Simulation summary

When P63/mmc TaS2(0001)/I-42d CuPN2(100) is calculated with r2SCAN+rVV10 (remark: this method failed a lab check: work of separation), the ideal work of separation is 0.788 J m-2.
We ran r2SCAN+rVV10 on P63/mmc V2GaC(0001)/P-4m2 AlInP2(100) [zincblende (110)] and found that its shortest nearest-neighbour distance across the interface is 2.30 Å and its interface dipole is 0.596 eV.
When R-3 MgPSe3(0001)/P63mc ZnO(0001)A is calculated with r2SCAN+rVV10, the ideal work of separation is 1.20 J m-2, the shortest nearest-neighbour distance across the interface is 1.62 Å and the interface dipole is 0.524 eV.
We ran r2SCAN+rVV10 with HSE06 band edges on P6322 BaAl2O4(10-10) covered by R-3m CdCN2(01-12), coincidence cell 2 and found that its valence band lineup (CdCN2 measured from BaAl2O4) is 1.92 eV and its conduction band lineup (CdCN2 measured from BaAl2O4) is -0.115 eV.